compound, symmetry, theory, remark, result
Ag2MgSe4Ti, I-4, SevenNet-0+D3(BJ) (machine-learned potential), without LO-TO splitting, highest zone-center phonon frequency 303 cm⁻¹
RhTi2V, P4/mmm, PET-OMat-S (machine-learned potential), -, formation energy -0.44 eV per atom